Simulation summary

| Compound | Symmetry | System | Theory | Remark | Result |
|---|---|---|---|---|---|
| α-cristobalite SiO$_{2}$(101) with a single-silanol density of 4.9 nm⁻² | - | band of the symmetric Hf-N stretch of N bonded to two C and Hf (mixed with the rock of CH3 bonded to N; symmetric N-C stretch of CH3 bonded to N; one mode per cell) at the reacting site after the step La-O-H* + Hf(NMe2)4 → La-O-Hf(NMe2)3* + HNMe2 (earlier: LaCp3 binds at O-H and loses Cp as CpH, then H2O replaces the grafted group's Cp with OH, releasing CpH (twice)), 1.6 nm² cell | GGA-PBEsol | another conformer than in r2SCAN+rVV10; other bonds also changed, which the equation doesn't show; the product may have lower forms | average interatomic distance in the bonds that stretch 2.038 angstrom |
| LiF(100) surface | - | ligand transfer F* + Hhfac → hfac* + HF, which hands hfac to a top Li atom (originally bonded to 5 F), 1.18 nm² cell | r²SCAN+rVV10 | this method missed its lab check on barriers; a lower path may exist; no saddle was found; the barrier may be largely the molecule's release from another site; the product has a lower form | barrier height measured from the adsorbed state 1.93 eV |
| AlN(0001) with ¾ ML of F (1 ML = one per top Al) | - | etch step *AlF + HF(g) → *AlF-F + H (on 1 N) (HF splitting its H-F bond), at a site with one Al that starts bonded to F at 1.67, N at 1.91, N at 1.93 and N at 1.93 Å, 1.00 nm² cell | HSE06-D3(BJ)//r²SCAN+rVV10 | not checked against measurements; a higher saddle may lie on the way; the polar slab has an unscreened field; the saddle covers only a later part of the step | barrier height ΔE‡ above the adsorbed pre-reaction complex 1.29 eV; energy of the transition state with respect to the infinitely separated reactants -0.10 eV |
| PF$_{2}$* → PF* + F* on the Al-terminated NiAl(100) surface | - | - | RPBE//rev-vdW-DF2 | not checked against measurements; an adsorbate has partly split | energy of reaction with all species adsorbed separately -1.29 eV |
| amorphous In-Ga-Zn oxide (In:Ga:Zn = 1:1:2) | - | O atom (neighbours Zn at 1.87 Å (which has 3 O), Zn at 2.06 Å (4 O), In at 2.23 Å (5 O), In at 2.30 Å (5 O); 3.11 Å from the defect) at an O vacancy (charge +2; the missing O was bonded to 2 In and 2 Zn; nearest metals Zn at 2.3 Å, In at 2.3 Å, In at 2.4 Å, Zn at 2.9 Å and Zn at 3.2 Å) | r2SCAN meta-GGA | not checked against measurements; a learned potential made the glass; includes a lasting rearrangement of the glass; without the cell's charged background, about 0.2 eV higher per unit of positive charge; with the core hole its sign may differ | initial-state chemical shift of the O 1s binding energy from its mean in the defect-free film 0.52 eV; initial-state contribution to the O 1s binding energy shift, referenced to the same atom with no defect present 1.01 eV |
| HZO (HfZrO$_{4}$) | Pc, monoclinic | substitutional Y on the Hf site neighboring substitutional Al on the Zr site, polar orthorhombic phase, Hf and Zr in alternate (001) planes, charge 0 | r2SCAN meta-GGA | - | q$_{Bader}$(O) for one atom 4.0 Å from the defect center -1.35 e; q$_{Bader}$(Hf) for one atom 4.5 Å from the defect center 2.65 e |
| indium gallium oxide (amorphous, 3 In per 1 Ga) | - | O atom (bonded to 3 In; 2.81 Å from the defect) at interstitial H (charge -1; as H on metal; nearest metals In at 1.8 Å, In at 2.1 Å, In at 2.8 Å, In at 2.9 Å and In at 3.5 Å) | r2SCAN meta-GGA | such values missed their lab check; a learned potential made the glass; usually not the lowest form at this charge | oxygen-17 quadrupolar coupling C_Q 5.60 MHz; electric-field-gradient (EFG) asymmetry η 0.42 |
| amorphous In2O3 | - | reaction In-O + HBr → In-Br + H-O of one molecule with one In-O bond, at one 2.07 Å bond picked for a low transition state and for a low product, with the attacked In bonded to 5 O, and the leaving O to 3 In at angles of 93° and 115° to the bond | PBE0-D3(BJ) on r²SCAN+rVV10 geometries | a learned potential made the glass; the molecule splits at another bond first; the attacked bond doesn't fully break | calculated Γ-point band gap of the product supercell 3.00 eV |
| copper (Cu) | Fm$\bar{3}$m, cubic | Pt impurity on the (111) surface, unreconstructed, with the A step (close-packed, with a square microfacet), on the vicinal (557) surface with terraces 12.4 Å wide, one Pt per 7.6 Å of step | RPBE on rescaled PBEsol geometries | the same calculation in r2SCAN+rVV10 missed its lab check; the binding is too near zero to tell its sign | step binding energy (most stable step site vs. most stable terrace site, positive if the step is favored) 0.02 eV; change in step formation energy per unit length when Pt moves from a terrace site to a step site -3 meV/Å; log10 of the step-to-terrace site occupancy ratio (most stable site of each, dilute Boltzmann estimate at 25 °C) 0.4; log10 of the step-to-terrace site occupancy ratio (most stable site of each, dilute Boltzmann estimate at 200 °C) 0.3; log10 of the step-to-terrace site occupancy ratio (most stable site of each, dilute Boltzmann estimate at 400 °C) 0.2 |
| cation-codoped polar orthorhombic Hf$_{0.5}$Zr$_{0.5}$O$_{2}$ containing Al (6.25% of cation sites) and Ta (6.25% of cation sites) | - | (001) film at 0% biaxial strain, one quasi-random Hf14Zr14Al2Ta2O64 cell, single domain, axis 1 the long one and 3 along the polarization as counted from fluorite | r²SCAN+rVV10 | not checked against measurements | stiffness matrix element C44 88 GPa; stiffness matrix element C55 79 GPa; stiffness matrix element C66 121 GPa |
| (10$\bar{1}$0) slab in vacuum with 6 cation layers cleaved from bulk wurtzite GaN (space group P6_3mc) | - | 2×1 cell, bare | r²SCAN+rVV10 | this method missed its lab check | expansion (+) or contraction (−) of the 1–2 cation layer spacing relative to bulk (numbering starts at the outermost layer, both faces averaged) -2.7 %; expansion (+) or contraction (−) of the 2–3 cation layer spacing relative to bulk (numbering starts at the outermost layer, both faces averaged) -0.5 %; expansion (+) or contraction (−) of the 3–4 cation layer spacing relative to bulk (numbering starts at the outermost layer, both faces averaged) -0.3 % |
| gaseous GaMe2(NHtBu) | - | name: (tert-butylamido)dimethylgallium | binary-encounter-Bethe (BEB) theory on G0W0 levels//ωB97X-D3(BJ) | not checked against measurements | σ$_{ion}$ (total, electron impact, 70 eV) 24.1 Å²; σ$_{ion}$ (total, electron impact, 100 eV) 23.4 Å²; σ$_{ion}$ (total, electron impact, 200 eV) 18.7 Å²; σ$_{ion}$ (total, electron impact, 500 eV) 11.2 Å²; σ$_{ion}$ (total, electron impact, 1000 eV) 6.87 Å² |
| O vacancy near the interface of a SiO$_{2}$ layer on the polar faces of Al$_{0.25}$Ga$_{0.75}$N | - | 5.9 Å into the amorphous SiO2 from interface 1, the metal face, (0001), of Al0.25Ga0.75N against SiO2, total charge +1, reaction: among the atoms of Si-H-Si, a step that breaks O-Si and Si-H and forms Ga-O and O-H | HSE06 + transition-state theory with a kT/h prefactor | one path at one site in one model; a more direct path may be much lower; may include a change elsewhere in the stack; more than one step, with one saddle converged; not checked against measurements | common logarithm of the forward rate coefficient in s⁻¹, with zero-point correction, at 125 °C -33.3; common logarithm of the forward rate coefficient in s⁻¹, with zero-point correction, at 400 °C -14.2; log10(k$_{reverse}$ [s⁻¹]) at 125 °C, incl. ZPE 7.8; log10(k$_{reverse}$ [s⁻¹]) at 400 °C, incl. ZPE 10.1 |
| h-boron nitride | P6$_{3}$/mmc, hexagonal | vacancy on the N sublattice neighboring substitutional Mg on the B site, at the measured lattice, charge +1, spin 1/2, about Cs symmetry, nucleus: B with 3 N at 1.42 to 1.47 Å, 1.42 Å from the atom with the most spin, mean of 2 alike | r²SCAN on HSE06 geometries | in a test radical the isotropic part was over 25% off the all-electron value | a$_{iso}$(¹¹B) -0.66 MHz; b(¹¹B) (A∥ = a + 2b) 4.52 MHz |
| bare (111)-oriented gold surface | - | ordered monolayer of the alkyne C12H5F17 (R-C≡CH → RCC* + ½ H2, R = 1H,1H,2H,2H-perfluorodecyl), 2.29 molecules per nm², 1 per cell | r²SCAN+rVV10 on rev-vdW-DF2 geometries | not checked against measurements; without the herringbone reconstruction | ΔE$_{rxn}$ per molecule (vs uncoated surface + gas, negative if favourable) -0.86 eV; work function of the bare surface 5.29 eV |
| the aqueous equilibrium [Y(C5H7O2)(H2O)6]²⁺ ⇌ [Y(C5H7O2)(OH)(H2O)5]⁺ + H⁺ | - | ligand, in any protonation state: acetylacetonate | PBE0-D3(BJ)/SMD//B3LYP-D4 with 12 explicit outer waters | the same calculation in ωB97M-V/SMD missed its lab check; the method's mean absolute error on like measurements is 2.2 log units | −log K$_{a}$ at 25 °C 5.5 |
| amorphous InGaZnO$_{4}$ with a surface OH density of 6.9 nm⁻² | - | band of the symmetric Mo-O stretch of O bonded to Mo (one mode per cell) at the reacting site before the step O-MoO2Cl* + H2O → O-MoO2(OH)* + HCl (earlier: MoO2Cl2 binds at O-H and loses Cl as HCl), 1.2 nm² cell | r²SCAN+rVV10 | such values missed their lab check in r2SCAN+rVV10; one small patch, and a learned potential made the glass | ν̃_harm 986 1/cm; harmonic freq. (deuterated, H → D) 986 1/cm |
| Ge(110) with a monolayer of H (one on each outermost Ge atom) | - | etch step (*Ge)(*GeH)GeCl2 + HCl(g) → (*Ge)GeCl3 + *GeH2 (HCl breaking the Ge-Ge chain bond; once the site has reacted with 1 HCl), 1.36 nm² cell | RPBE//r²SCAN+rVV10 | r2SCAN+rVV10 missed its lab check on barriers; a higher saddle may lie on the way; other bonds change too; the saddle covers only a later part of the step | barrier height ΔE‡ above the adsorbed pre-reaction complex 0.84 eV; energy of the transition state with respect to the infinitely separated reactants 0.82 eV |
| a-In–Ga–Zn–O with cation ratio In:Ga:Zn = 2:1:2 | - | O atom (neighbours Zn at 1.97 Å (which has 4 O), In at 2.05 Å (4 O), In at 2.17 Å (6 O), Zn at 2.44 Å (5 O); 2.22 Å from the defect) at an O vacancy (charge +2; the missing O was bonded to 2 In, 1 Ga and 1 Zn; nearest metals Zn at 2.0 Å, Ga at 2.5 Å, In at 2.6 Å, In at 2.7 Å and Ga at 2.8 Å) | HSE06 on r²SCAN geometries | such values missed their lab check; a learned potential made the glass | oxygen-17 quadrupolar coupling C_Q -3.96 MHz; electric-field-gradient (EFG) asymmetry η 0.77 |
| 3C-SiC (F-43m) with S on 3.12% of the C sites (1.5×10²¹ cm⁻³) | - | periodic array of neutral dopants, at the undoped r2SCAN lattice, no spin-orbit coupling | r2SCAN meta-GGA | not checked against measurements | rigid-band E$_{F}$ − E$_{CBM}$ of the pure host at equal electron concentration 0.960 eV; Fermi-level density of states N(E$_{F}$) for the same number of electrons in rigid host bands 5.6e+21 per eV per cm³ |
| aluminum (Al) | Fm$\bar{3}$m, cubic | substitutional Pt (Al site) at the 1/2⟨110⟩ dislocation of 60° character, Burgers vector 1/2⟨110⟩, line along ⟨110⟩, glide plane (111), one defect per 8.5 Å of line | RPBE on PBEsol geometries | the same calculation in r2SCAN missed its lab check | E$_{b}$ to the dislocation, positive if attractive 0.25 eV |
| fivefold site of ScF$_{3}$(100) | - | ligand transfer F* + AlCl(CH3)2 → Cl* + AlF(CH3)2, which hands Cl to a top Sc atom (originally bonded to 5 F; already with 1 Cl in place of as many F), 1.62 nm² cell | r²SCAN+rVV10 | - | ZPE correction to the adsorption energy before reaction 0.01 eV |
| paired Co_Mo and O_S substitutionals at adjacent sites in free-standing monolayer 2H-MoS$_{2}$ | - | - | HSE06 hybrid DFT | a hybrid suits the metal reservoir poorly; not checked against measurements | formation energy when neutral (from hcp Co, O2 gas, bcc Mo and α-S) 3.22 eV |
| the reaction Hf(NH3)Cl* → Hf(NH3)* + Cl* on Hf/N-terminated HfN(100) | - | - | rev-vdW-DF2 | - | stretched Hf-Cl bond length in the TS geometry (bond breaking) 3.49 angstrom; TS imaginary mode frequency with a frozen slab (absolute value) 59 1/cm; net adsorbate charge at the transition state from Bader analysis -0.25 e; ΔZPE‡ (forward) 0.00 eV |
| gaseous GaOCl | - | name: chlorooxogallium | binary-encounter-Bethe (BEB) theory on G0W0 levels//ωB97X-D3(BJ) | not checked against measurements | rate coefficient for ionization by electron impact (Maxwell–Boltzmann distribution, k_BT_e = 2 eV) 1.6e-16 m³/s; rate coefficient for ionization by electron impact (Maxwell–Boltzmann distribution, k_BT_e = 3 eV) 1.4e-15 m³/s; rate coefficient for ionization by electron impact (Maxwell–Boltzmann distribution, k_BT_e = 5 eV) 9.8e-15 m³/s; rate coefficient for ionization by electron impact (Maxwell–Boltzmann distribution, k_BT_e = 10 eV) 5.2e-14 m³/s |
| C40 molybdenum disilicide | - | W interstitial defect | HSE06 hybrid DFT | the guest may have taken a host atom's site; this charge state isn't settled | nearest-neighbour W–Si distance, charge state -2 2.43 angstrom |
| gold in place of an iridium atom in amorphous Ir$_{45}$Ta$_{55}$ | - | mean over sites | r2SCAN meta-GGA | not checked against measurements; a learned potential made the glass; only 2 sites gave a value | substitutional defect formation energy (bulk Au and bulk Ir reservoirs) 1.25 eV |
| clean Si(001)-2×1 | - | band of the wag of SiH2 bonded to C and Ge (mixed with the rock of CH3 bonded to Si; Si-C stretch of CH3 bonded to Si; one mode per cell) at the reacting site after the step SiH3CH3(g) → SiH2CH3* + H* (at the two atoms of one dimer (bare Si and bare Ge)), 2.4 nm² cell | rev-vdW-DF2 | the product may have lower forms | ν̃_harm 647 1/cm |
| tungstenite (tungsten disulfide) | P6$_{3}$/mmc, hexagonal | H interstitial defect neighboring substitutional Cl on the S site, 2H polytype, at the measured lattice, charge 0, Cs symmetry, local vibrational mode: the 5th highest of 6, mostly of atoms other than the defect's H, in a phonon gap | r2SCAN meta-GGA | its lab check passed, but had no case like this | harmonic ν̃(³⁷Cl) − ν̃(³⁵Cl) with one Cl 1.85 Å from the defect's H substituted -5.7 1/cm |
| Ruddlesden-Popper form of Ba$_{4}$Ti$_{3}$O$_{10}$ | - | stress-free, space group Fmm2, the ideal Ruddlesden-Popper cell's axes a ≤ b | r²SCAN+rVV10 | not checked against measurements | mean Ti polar displacement ⟨u$_{a}$⟩ 0.101 angstrom; mean polar off-centring of titanium along the b axis 0.101 angstrom; polar displacement parallel to c averaged over titanium sites 0.000 angstrom |
| a-In–Ga–Zn–O with cation ratio In:Ga:Zn = 5:1:6 | - | In atom (bonded to 6 O; 3.82 Å from the defect) at interstitial H (charge -1; as H on metal; nearest metals Zn at 1.6 Å, In at 2.0 Å, In at 3.3 Å, In at 3.3 Å and Zn at 3.4 Å) | r2SCAN meta-GGA | not checked against measurements; a learned potential made the glass; usually not the lowest form at this charge; without the cell's charged background, about 0.2 eV higher per unit of positive charge; with the core hole its sign may differ | initial-state chemical shift of the In 1s binding energy from its mean in the defect-free film 0.01 eV; initial-state contribution to the In 1s binding energy shift, referenced to the same atom with no defect present 0.11 eV |
| rhombohedral LaAlO3 | R-3c | vanadium (V, which isn't a vacancy) on Al's site, net spin 1 μB at charge +1 and 2 μB at charge 0 | HISS + one-dimensional multiphonon theory with HSE06 coupling | the carrier changes its orbital on the way; from an extrapolated curve; depends on where the coupling is taken; such values missed their lab check badly, and real capture can be far faster | hole capture cross section by direct multiphonon emission at 300 K for the defect in charge state 0 1.2e-21 cm² |